{"formula": "bare α-quartz SiO2(0001), closed by siloxane bridges", "case": "reaction ZrCl4 → ZrCl3* + Cl* (dissociative adsorption), 1.44 nm² cell", "xc": "RPBE//r2SCAN+rVV10", "remark": "not checked against measurements; another bond may react more easily; may be largely strain", "reaction energy (from the separated reactants to the product) [eV]": 4.85}
{"formula": "monoclinic HfO2", "case": "hydrogen–tantalum complex (H_i–Ta_Hf), charge +1, spin 1/2, about C1 symmetry, nucleus: O with 1 H at 1.91 Å, 1 Ta at 2.06 Å and 2 Hf at 2.08 to 2.14 Å, 2.06 Å from the atom with the most spin", "xc": "r2SCAN on HSE06 geometries", "remark": "this charge is never the stable one", "quadrupole coupling eQVzz/h of ¹⁷O [MHz]": -1.59, "net spin on the atom (in its Voronoi cell) [electrons]": 0.039}